First-principles data

orthorhombic aluminium thiophosphate in No. 16 by r2SCAN+rVV10 → magnetization M 0.00 μB per atom
orthorhombic RuLa2N3 in No. 71 by PBEsol+DMFT at 600 K → percentage of magnetic-ion-derived states at the poorer edge of the DMFT gap Eg, reported as 0 if Eg is zero or set by a wide band 0.00 %
hexagonal AlTa4C3 in No. 194 by the RPA on the bulk modulus (on r2SCAN's orbitals) → bulk modulus K calculated within the RPA 246 GPa; vs experiment: bulk modulus 261 GPa (high-pressure X-ray diffraction)
triclinic SnMnF4 in No. 2, (001) surface by r2SCAN+U → ionization potential 5.81 eV
tetragonal TaRuO4 in No. 109 by r²SCAN (remark: the magnetic order is undecided) → maximum local magnetic moment 0.59 μB, μ0M 0.17 T, Fermi-level spin polarization magnitude 100 %, magnetic energy difference ΔE = E_other − EFM (lowest-energy other order) 1 meV per magnetic atom
orthorhombic Ba3Sb2O in No. 55, (110) surface by r²SCAN → surface energy 0.57 J/m2
cubic Co6Sc12Te in No. 204 by PBEsol+DMFT at 600 K with a fixed double counting, paramagnetic → paramagnetic DMFT band gap 0.0 eV, m*/m_band (DMFT) 1.14, DMFT-calculated electronic heat capacity coefficient per f.u. 41.3 mJ/(mol K²), largest DMFT instantaneous on-site magnetic moment (z component) 1.40 μB, largest long-time local moment (z component, paramagnetic DMFT) 0.14 μB
tetragonal Zn2CdMgSe4 in No. 121 by r²SCAN → ρ 4.84 g/cm^3, decomposition energy ΔEd (compound minus competing phases) 17 meV per atom, cohesive energy per atom 2.95 eV per atom
tetragonal ordered Sn0.75Ge0.25 in No. 115, (211) surface by r²SCAN → surface energy 0.73 J/m2
BaGdCl5 in C2/c by r2SCAN+rVV10 → heat of formation -2.85 eV per atom
CuNb2O6 in Pbcn by r2SCAN+U → shear elastic modulus 68 GPa, modulus of elasticity in tension 175 GPa
MgInGaSe4 in I-4 by r2SCAN+rVV10 → heat of formation -0.92 eV per atom